Computed values

Zr2Cd in I4/mmm
functional: r2SCAN meta-GGA
calculated band gap Eg: 0.0 eV